Computed values

With vdW-DF-cx, we obtain for the niobium tungsten selenide NbWSe4 (space group #187) (at the lattice parameters of NbWS4) a density of states within about 0.2 eV of the Fermi level of 0.448 states/eV per atom. Calculations on Nb2TaRe (space group P2/m) (on the lattice of Nb2VRe) with BLYP yield a density of states within about 0.2 eV of the Fermi level of 0.578 states/eV per atom and a mean Fermi velocity of 6.627 10⁵ m/s. Calculations on the Ti-Sn compound Ti3Sn (space group #221) (-1.5% uniaxial deformation along [001]) with SCAN yield a density of states within about 0.2 eV of the Fermi level of 1.214 states/eV per atom and a mean Fermi velocity of 1.905 10⁵ m/s. With r2SCAN, we obtain for the strontium titanium bismuth oxide Sr2TiBiO6 (space group #123) (at the lattice parameters of Sr2TiNbO6) a density of states within about 0.2 eV of the Fermi level of 0.075 states/eV per atom.